Simulation summary

D03 Cu3Al, point defect Cd_Al, 25% Cd doping by MS-B86bl (remark: doubtful: the k-mesh, or the interpolation on it, may be too coarse) => average DOS within approximately ±0.4 eV of the Fermi level 0.296 states/eV per atom
hexagonal Hf2Zr3Sb3 (space group P63/mcm, #193), neutral point defect V_Zr, 32-atom host supercell by r2SCAN+D3(BJ)-ATM => average DOS within approximately ±0.4 eV of the Fermi level 0.665 states/eV per atom